First-principles data

Q: What does HSE06+D3 give for rhombohedral Ir4Se3SF4 (R3m, No. 160)?
A: The max. Γ phonon freq. (computed cell) is 425.9 cm^-1 and the mixing enthalpy with respect to R3m IrSF and R3m IrSeF is 0.056 meV/atom.

Q: What does HSE06 give for monoclinic Y6C2NO3 (C2/m, No. 12)?
A: The heat of formation is -2.09 eV/atom.

Q: What does MS-B86bl give for monoclinic AuInSe4 (C2/m, No. 12)?
A: The DOS near EF (about ±0.2 eV) is 0.196 states/eV per atom.

Task: estimate the r²SCAN-L result for KGeO3 (P4mm) (on the lattice of KSnO3) (remark: doubtful: the average over energy may be far from the value at the Fermi level itself, and can even change the other way).
Answer: DOS near EF (about ±0.2 eV) 1.813 states/eV per atom

Task: estimate the r2SCAN result for orthorhombic Ir5Pt (Cmmm, No. 65) (biaxially strained by +2% in the (001) plane).
Answer: a 3.932 Å, unit-cell parameter b 11.84 Å, lattice constant c 3.791 Å, ρ_calc 21.75 g/cm³, average nearest-neighbor distance 2.696 Å and minimum first-shell distance around Ir 2.678 Å

Q: What does LDA give for cubic CsBaIrH6 (F-43m, No. 216)?
A: The orientationally averaged electronic relative permittivity εr,∞ is 3.697, the static refractive index n(0) averaged over directions is 1.923 and the optical birefringence (extraordinary minus ordinary) is 0.000.

Task: estimate the AM05 result for HfTiMnAu (P4mm).
Answer: heat of formation -0.37 eV/atom

Q: What does PBEsol give for trigonal SrMg7O8 (P3m1, No. 156) (remark: without LO-TO splitting)?
A: The highest Γ-point phonon frequency is 582 cm^-1.